Simulation summary

According to HSE06 with spin-orbit coupling, Ag2CdGeTe2Se2 (C2) has an offset of the lowest direct bandgap above the fundamental bandgap (HSE06 hybrid functional with spin–orbit interaction) of 0.00 eV and a HSE06 energy gap without minus with spin-orbit interaction of 0.17 eV.
According to HSE06 with spin-orbit coupling, Cs2NaMo3O9F3 (R3) has an offset of the lowest direct bandgap above the fundamental bandgap (HSE06 hybrid functional with spin–orbit interaction) of 0.00 eV and a HSE06 energy gap without minus with spin-orbit interaction of 0.07 eV.
According to HSE06 with spin-orbit coupling, thallium oxide (Tl₂O₃) (R-3, no. 148) has an offset of the lowest direct bandgap above the fundamental bandgap (HSE06 hybrid functional with spin–orbit interaction) of 0.04 eV and a HSE06 energy gap without minus with spin-orbit interaction of 0.01 eV.
At the HSE06 with spin-orbit coupling level, lead tin selenide (PbSnSe₃) (Pnma, no. 62) shows an offset of the lowest direct bandgap above the fundamental bandgap (HSE06 hybrid functional with spin–orbit interaction) of 0.03 eV and a HSE06 energy gap without minus with spin-orbit interaction of 0.05 eV.
According to HSE06 with spin-orbit coupling, CuIn₃As₂Se₂ (P-4m2, no. 115) has an offset of the lowest direct bandgap above the fundamental bandgap (HSE06 hybrid functional with spin–orbit interaction) of 0.00 eV and a HSE06 energy gap without minus with spin-orbit interaction of 0.09 eV.
At the HSE06 with spin-orbit coupling level, barium niobium bismuth oxide (Ba₃NbBi₃O) (Pnma, no. 62) shows an offset of the lowest direct bandgap above the fundamental bandgap (HSE06 hybrid functional with spin–orbit interaction) of 0.05 eV and a HSE06 energy gap without minus with spin-orbit interaction of 0.31 eV.
At the HSE06 with spin-orbit coupling level, NaLiCdSnS₄ (Pc, no. 7) shows an offset of the lowest direct bandgap above the fundamental bandgap (HSE06 hybrid functional with spin–orbit interaction) of 0.00 eV and a HSE06 energy gap without minus with spin-orbit interaction of 0.02 eV.
At the HSE06 with spin-orbit coupling level, orthorhombic PdS₂ (Pbca, no. 61) shows an offset of the lowest direct bandgap above the fundamental bandgap (HSE06 hybrid functional with spin–orbit interaction) of 0.84 eV and a HSE06 energy gap without minus with spin-orbit interaction of 0.00 eV.
According to HSE06 with spin-orbit coupling, palladium scandium sulfide (Pd₃Sc₂S₆) (Im-3m, no. 229) has an offset of the lowest direct bandgap above the fundamental bandgap (HSE06 hybrid functional with spin–orbit interaction) of 0.00 eV and a HSE06 energy gap without minus with spin-orbit interaction of 0.08 eV.
According to HSE06 with spin-orbit coupling, potassium tin antimonide (KSnSb) (P6₃mc, no. 186) has an offset of the lowest direct bandgap above the fundamental bandgap (HSE06 hybrid functional with spin–orbit interaction) of 0.06 eV and a HSE06 energy gap without minus with spin-orbit interaction of 0.14 eV.
According to HSE06 with spin-orbit coupling, PoTeSe (Pmn21) has an offset of the lowest direct bandgap above the fundamental bandgap (HSE06 hybrid functional with spin–orbit interaction) of 0.10 eV, a HSE06 energy gap without minus with spin-orbit interaction of 0.09 eV and a band gap calculated using HSE06 without spin–orbit coupling of 1.08 eV.
According to HSE06 with spin-orbit coupling, LaBiOSeS (P4/nmm, no. 129) has an offset of the lowest direct bandgap above the fundamental bandgap (HSE06 hybrid functional with spin–orbit interaction) of 0.00 eV and a HSE06 energy gap without minus with spin-orbit interaction of 0.46 eV.
According to HSE06 with spin-orbit coupling, lithium barium gallium antimonide (LiBa₄GaSb₄) (Pban, no. 50) has an offset of the lowest direct bandgap above the fundamental bandgap (HSE06 hybrid functional with spin–orbit interaction) of 0.00 eV and a HSE06 energy gap without minus with spin-orbit interaction of 0.22 eV.
According to HSE06 with spin-orbit coupling, BaTh₂P₂Se₂ (I-4, no. 82) has an offset of the lowest direct bandgap above the fundamental bandgap (HSE06 hybrid functional with spin–orbit interaction) of 0.00 eV and a HSE06 energy gap without minus with spin-orbit interaction of 0.12 eV.